Ga5AlN6 (space group Cm), +2.4% (001) biaxial strain by PET-OMAD-S (machine-learned potential) => volume 11.6 Å³/atom